Task: estimate the transition-state theory on optB88-vdW//r²SCAN+rVV10 (no better than guessing on published processes) result for the initial uptake of TiBr4 with no inhibitor on clean Ru(0001) compared with amorphous SiO$_{2}$ with an OH density of 4.1 nm⁻² (precursor partial pressure 10 Pa) (remark: r2SCAN+rVV10 missed its lab check on sticking probabilities; first steps on ideal surfaces, not a film's selectivity; one patch of a glass that a learned potential made; the reference surface relaxed to a lower form; the slab has a lower form; this approach missed its lab check on selectivity; uptake on Ru(0001) may be too high; uptake on SiO2 is rough).
Answer: log10 of the Ru(0001)/SiO$_{2}$ uptake rate ratio at 250 °C 2.7, log10 of the Ru(0001)/SiO$_{2}$ uptake rate ratio at 400 °C 3.1 and log10 of the Ru(0001)/SiO$_{2}$ uptake rate ratio at 550 °C 3.4